compound  system  theory  remark  result
an intermediate of the gas-phase ligand exchange TaH3Cp2 + AlCl3 → TaH3CpCl + AlCpCl2  singlet, with both the old and the new bonds  PW6B95-D3(BJ)//ωB97X-D3(BJ)  not checked against measurements  enthalpy relative to the separated reactants at 298 K 47.7 kJ/mol
diamond (Fd-3m) with Bi on 1.56% of the C sites (2.8×10²¹ cm⁻³)  periodic array of neutral dopants, at the undoped r2SCAN lattice, no spin-orbit coupling  LAK on r2SCAN geometries  not checked against measurements; its carriers are neither clearly free nor bound  mean energy of the Bi s level in the conduction band (above the valence band edge) 4.51 eV; bottom of the Bi s level in the conduction band (above the valence band edge) 3.93 eV; top of the Bi s level in the conduction band (above the valence band edge) 4.74 eV; filling of the Bi s level in the conduction band 22 %; share on Bi of the Bi s level in the conduction band 33 %
adsorbate-free Rh(111)  Ru atom (bonded to H and 6 C, and to 3 Rh of the surface) of intact adsorbed Ru(EtCp)2, adsorption density 1.01 nm⁻²  r2SCAN on r2SCAN+rVV10 geometries  partly dissociated, with a bond stretched by over 18%  Bader atomic charge q(Ru) in the electronic ground state 0.46 e; QTAIM charge of Ru in the presence of the core hole, including the hole's charge 0.15 e; adsorbate Bader electron gain in the core-hole state (overstates charge transfer) 1.10
CO on GaAs(100)(2×2) terminated by As dimers carrying one H per dimer  molecular adsorption, coverage 0.78 nm⁻²  r2SCAN+rVV10  -  shortest adsorbate-surface C(ads)···Ga(surf) contact (non-bonded) 3.54 Å; largest change in C–O bond distance upon adsorption 0.001 Å